DFT results

| Compound | Space group | System | Method | Remark | Step formation energy per length (extrapolated to an isolated step from terraces 4.5 to 13.4 Å wide) [meV/Å] |
|---|---|---|---|---|---|
| TiN | Fm-3m | open step along [11-2] on the N-terminated (111) surface, unreconstructed, one layer high | LDA on rescaled PBEsol geometries | the same calculation in r2SCAN+rVV10 missed its lab check; may include a rearrangement that the flat terrace's cell can't make; the unreconstructed terrace may be unstable against steps | -400.4 |